Simulation summary

europium gold germanide EuAuGe (P6̄m2) / HSE06 hybrid DFT (remark: doubtful) / DOS within ~0.2 eV of E_F: 0.259 states/eV per atom
TiPtNiZn intermetallic (I4̄m2), -2.25% uniaxial strain along [100] / LAK (remark: doubtful: the average over energy may be far from the value at the Fermi level itself, and can even change the other way) / DOS within ~0.2 eV of E_F: 0.366 states/eV per atom
titanium aluminum carbide TiAlC₂ (P4/mmm), on the lattice of HfAlC2 / HSE06 hybrid DFT / DOS within ~0.2 eV of E_F: 0.453 states/eV per atom / mean magnitude of the group velocity on the Fermi surface: 4.842 10⁵ m/s
Ti₂Ag₃ intermetallic (C2/m) / HSE06 hybrid DFT / DOS within ~0.2 eV of E_F: 0.407 states/eV per atom / spin polarization near the Fermi level: 33.51 % / highest spin magnetic moment among all atomic sites: 1.543 Bohr magnetons